Task: estimate the HSE result for SrCu2Al in P6_3/mmc.
Answer: calculated electronic band gap 0.00 eV

Q: What does GW (G0W0 from HSE06) give for Zr3N4 in R-3m?
A: The calculated electronic band gap is 1.70 eV.
Experimentally, Zr3N4 (cubic (c-Zr3N4), I-43d) has a band gap of 1.6 eV.